First-principles data

Within HSEsol, BaAg2SnTe4 (I222) is found to have a net magnetization of 0.00 μ_B/atom.